Calculated properties

At the HSE06 with r2SCAN's spin-orbit shift level, monolayer PtS2 stacked on monolayer InSe shows a theoretical band gap of InSe of 2.388 eV and a theoretical band gap of PtS2 of 2.621 eV.
At the HSE06 with r2SCAN's spin-orbit shift level, monolayer WSe2 stacked on monolayer GeH shows a theoretical band gap of GeH of 1.952 eV and a theoretical band gap of WSe2 of 1.720 eV.
According to HSE06 with r2SCAN's spin-orbit shift, Mo0.5W0.5Te2 on MoSeS has a theoretical band gap of MoSeS of 1.938 eV and a theoretical band gap of Mo0.5W0.5Te2 of 1.286 eV.
At the HSE06 with r2SCAN's spin-orbit shift level, monolayer ZrNBr stacked on monolayer MoSi2N4 shows a theoretical band gap of MoSi2N4 of 2.396 eV and a theoretical band gap of ZrNBr of 2.579 eV.